Calculated properties

When triclinic C13H13F3N2O2 [P-1] is calculated with r²SCAN+rVV10 shifted to the HSE06 gap, the refractive index for 589 nm light polarised at an angle of 20° to the a-axis is 1.50, the refractive index for 589 nm light polarised at an angle of 22° to the b-axis is 1.88 and the 589 nm refractive index for polarization 28° off the c-axis is 1.93.